{"compound": "Si: the Si(001) surface with 3 Al and 1 O added, structure e4788a", "method": "r2SCAN meta-GGA", "energy relative to the starting structure [eV]": -0.46}